Simulation summary

We ran PBE on GaSbBN3 (P3m1) and found that its crystallographic density D_x is 6.074 g/cm³, its mean nearest-neighbor separation is 1.814 Å, its cell length a is 3.023 Å, its lattice parameter c is 8.438 Å and its avg. NN distance at the Sb site (4 neighbors) is 2.253 Å. When CdZn2As2 (P-42m) is calculated with PBEsol, the crystallographic density D_x is 6.023 g/cm³, the mean nearest-neighbor separation is 2.568 Å, the cell length a is 5.959 Å, the lattice parameter c is 6.103 Å and the avg. NN distance at the As site (6 neighbors) is 2.608 Å. We ran PBE on GaAl2Sb2As (P3m1) and found that its crystallographic density D_x is 4.388 g/cm³, its mean nearest-neighbor separation is 2.587 Å, its cell length a is 4.292 Å, its lattice parameter c is 10.49 Å and its avg. NN distance at the Sb site (4 neighbors) is 2.662 Å. We ran PBEsol on In3GaO6 (R-3) (R-3 ordering, 12% unlike pairs) and found that its crystallographic density D_x is 7.055 g/cm³, its mean nearest-neighbor separation is 2.056 Å, its cell length a is 5.380 Å and its lattice parameter c is 28.74 Å. When RbGeBr2I (P4/mmm) is calculated with PBE, the crystallographic density D_x is 3.979 g/cm³, the mean nearest-neighbor separation is 3.053 Å, the cell length a is 5.554 Å, the lattice parameter c is 6.018 Å and the avg. NN distance at the Ge site (6 neighbors) is 2.854 Å. When NaFeMnO4 (Imma) is calculated with PBE (remark: not the ground state), the crystallographic density D_x is 4.122 g/cm³, the mean nearest-neighbor separation is 1.980 Å, the cell length a is 5.908 Å, the b lattice parameter is 6.030 Å, the lattice parameter c is 8.946 Å and the avg. NN distance at the Na site (4 neighbors) is 2.163 Å. When Hf2AlC3 (P-3m1) is calculated with PBEsol, the crystallographic density D_x is 10.13 g/cm³, the mean nearest-neighbor separation is 2.241 Å, the cell length a is 3.222 Å, the lattice parameter c is 7.655 Å and the avg. NN distance at the Al site (6 neighbors) is 2.218 Å. When Ba2FeWO6 (Fm-3m) (+2% biaxial strain in the (001) plane) is calculated with PBEsol, the crystallographic density D_x is 7.539 g/cm³, the mean nearest-neighbor separation is 2.138 Å, the min. O–1NN distance is 1.939 Å, the maximum first-shell O–neighbour separation r_max is 2.162 Å and the strain perpendicular to the (001) plane is -1.887 %. In experiments on InN (P63mc), the density is 6.88 g/cm³. When B1 InN (relaxed from Cmcm) is calculated with PBE, the crystallographic density D_x is 8.198 g/cm³, the mean nearest-neighbor separation is 2.354 Å, the cell length a is 4.708 Å and the smallest separation between any indium atom and another atom is 2.354 Å. In experiments on CaTiO3 (Pm-3m), a = 3.81 Å (E2_1 (perovskite type)). In experiments on CaTiO3 (Pnma), the density is 4.02 g/cm³ (298 K). We ran r2SCAN on cubic CaTiO3 (Pm-3m) and found that its crystallographic density D_x is 3.949 g/cm³, its mean nearest-neighbor separation is 2.086 Å, its cell length a is 3.852 Å and its avg. NN distance at the Ca site (12 neighbors) is 2.724 Å. We ran PBEsol on GaAlNSb (P3m1) and found that its crystallographic density D_x is 5.550 g/cm³, its mean nearest-neighbor separation is 2.260 Å, its cell length a is 3.140 Å, its lattice parameter c is 16.29 Å and its avg. NN distance at the Sb site (4 neighbors) is 3.053 Å. We ran PBE+D3(BJ) on Tl2AlGaSSe3 (P3m1) and found that its crystallographic density D_x is 6.104 g/cm³, its mean nearest-neighbor separation is 2.558 Å, its cell length a is 3.876 Å, its lattice parameter c is 16.19 Å and its avg. NN distance at the Tl site (4 neighbors) is 2.679 Å.